DFT results

Task: estimate the r2SCAN result for GaMn4Ta3 (space group P4/mmm).
Answer: μ_0M_s 0.58 T and spin polarization ratio at the Fermi level -19 %

Q: What does r2SCAN give for Fe2Pd8Sn (space group C2/m)?
A: The μ_0M_s is 0.58 T and the spin polarization ratio at the Fermi level is -47 %.

Task: estimate the r2SCAN+U result for O12Sr3V5 (space group I41/acd).
Answer: μ_0M_s 0.32 T

Q: What does r2SCAN give for CoHf2Nb (space group P4/mmm)?
A: The μ_0M_s is 0.14 T and the spin polarization ratio at the Fermi level is 2 %.

Task: estimate the r2SCAN result for Co2Sc2Si (space group Immm).
Answer: μ_0M_s 0.15 T and spin polarization ratio at the Fermi level -25 %

Task: estimate the r2SCAN result for Fe5Zn3 (space group Pmm2).
Answer: μ_0M_s 1.56 T and spin polarization ratio at the Fermi level -33 %

Task: estimate the r2SCAN result for Eu3GdO16P4 (space group Cm).
Answer: μ_0M_s 0.96 T

Task: estimate the r2SCAN result for HgCo(SCN)4 (cobalt mercury thiocyanate) (space group I-4).
Answer: μ_0M_s 0.12 T

Task: estimate the r2SCAN+U result for FeO24P6Sb2V3 (space group P1).
Answer: μ_0M_s 0.074 T

Q: What does r2SCAN give for B7Fe4Nb3 (space group Cmcm)?
A: The μ_0M_s is 0.51 T and the spin polarization ratio at the Fermi level is 2 %.

Task: estimate the r2SCAN result for Ni5Pt6Sn (space group Immm).
Answer: μ_0M_s 0.40 T and spin polarization ratio at the Fermi level -64 %

Q: What does r2SCAN give for NiPtRh2 (space group I-4m2)?
A: The μ_0M_s is 0.36 T and the spin polarization ratio at the Fermi level is -7 %.